First-principles data

ordered NiGe0.125Si0.875(010) surface (space group P-1), terminated by Ni over Si and Ge by DFT (r2SCAN) -> vacuum work function 4.66 eV
ordered SrSe0.5S0.5(100) surface (space group P4/mmm), terminated by a half layer of SrSe over SrS, from the bulk band edges by r2SCAN+rVV10 -> electron affinity (EA) 2.35 eV
YTiGe(101) surface (space group I4/mmm), terminated by a half layer of Y over Ti and, on the other side, terminated by a half layer of Y over Ge by DFT (r2SCAN) -> mean E_surf 1.78 J/m², mean tensile surface stress averaged over in-plane directions 1.2 N/m
PdGeO4 (space group C2/m), native O interstitial by DD-RSH-CAM -> donor level (+/0) above Ev 1.64 eV, donor level (+/0) below Ec 2.44 eV, acceptor level (0/−) above Ev 3.60 eV, acceptor level (0/−) below Ec 0.48 eV
YBi(PO4)2 (space group I-4m2), Pb on Bi's site by r2SCAN with HSE06 band edges -> number of singly occupied orbitals in the +1 charge state 0.00, number of singly occupied orbitals in the 0 charge state 1, number of singly occupied orbitals in the -1 charge state 0.00
LiAlGe (space group F-43m), H interstitial defect, in the growth that favours it most by r2SCAN with HSE06 band edges -> formation energy with the Fermi level at midgap 1.98 eV
GeTa2O6 (space group Cc), Ta antisite on the Ge site by r2SCAN with HSE06 band edges -> luminescence band width at 300 K for capture of a hole by the defect with charge +2 0.64 eV
InGaAlSb3(001) surface (space group Imm2), terminated by Sb over Ga, Sb and Al, from the bulk band edges by r2SCAN+rVV10 -> electron affinity (EA) 4.65 eV
PbTe0.257S0.743 (space group Fm-3m), random alloy by r2SCAN+rVV10 -> average first-neighbour Pb–Te interatomic distance 3.18 Å, average first-neighbour Pb–S interatomic distance 3.01 Å
aktashite (Cu6Hg3As4S12), substitutional Er on the Hg site, in the growth that favours it most by r2SCAN with HSE06 band edges (remark: further charges may be stable) -> formation energy with the Fermi level at midgap 1.64 eV
KScO2 (space group R-3m), (10-14) surface, ending in O over KSc, from the bulk band edges by DFT (r2SCAN) -> electron affinity (EA) 0.10 eV
BeGeAsP(010) surface (space group Cc), terminated by GeAs over BeP by DFT (r2SCAN) -> Δz of surface Ge (positive away from the slab center) -0.40 Å, Δz of surface As (positive away from the slab center) 0.11 Å
Rh2MoO6 (space group P42/mnm), (001) surface, ending in half a plane of MoO2 over 2 O by DFT (r2SCAN) -> Δz of surface Mo (positive away from the slab center) -0.33 Å
Ca3MgTe4(010) surface (space group Cmmm), terminated by CaMgTe2 over Ca2Te2, from the bulk band edges by r2SCAN+rVV10 -> IP 5.03 eV
ordered TiPtSn0.5Si0.5 (space group Pm), substitutional As on the Si site, site 1b at 0.62 0.5 0.37, in the growth that favours it most by r2SCAN with HSE06 band edges (remark: further charges may be stable) -> formation energy with the Fermi level at midgap 0.03 eV
MgGa2SiN4 (space group I-42m), substitutional C on the N site by r2SCAN with HSE06 band edges -> emission FWHM at 300 K for electron capture in charge state 0 0.54 eV